First-principles data

According to DFT (PBEsol), AlZnY$_2$ (space group #123) has a density of states within about 0.4 eV of the Fermi level of 0.637 states/eV per atom.

At the WC level, Cu$_4$Mg$_2$CaSr (space group #123) (1 + 1 superlattice) shows a density of states within about 0.4 eV of the Fermi level of 0.442 states/eV per atom.

According to r2SCAN+SOC, Al$_2$Pd$_2$LaAg (space group #164) has a density of states within about 0.4 eV of the Fermi level of 0.534 states/eV per atom.

According to vdW-DF3-opt2, Zr8NiPtAlGa (space group P422) (1 + 1 superlattice) has a density of states within about 0.4 eV of the Fermi level of 1.273 states/eV per atom.

According to r2SCAN-L, InCr$_4$ (space group #87) (remark: not the ground state; doubtful) has a density of states within about 0.4 eV of the Fermi level of 0.822 states/eV per atom.

According to DFT (r2SCAN), Ru$_2$V$_3$Nb$_3$ (space group #38) (1 + 1 superlattice) has a density of states within about 0.4 eV of the Fermi level of 0.686 states/eV per atom.

At the DFT-LDA level, PtAlMo$_6$ (space group #200) (1 + 1 superlattice) shows a density of states within about 0.4 eV of the Fermi level of 0.750 states/eV per atom.

At the DFT (PBEsol) level, Hf3Ru2Ir (space group P4/mmm) shows a density of states within about 0.4 eV of the Fermi level of 0.574 states/eV per atom, a shear modulus (Hill average) of 79.51 GPa, a Young's modulus (Hill average) of 212.4 GPa, an elastic constant C11 of 301.7 GPa, an elastic constant C12 of 188.5 GPa and an elastic constant C13 of 151.4 GPa.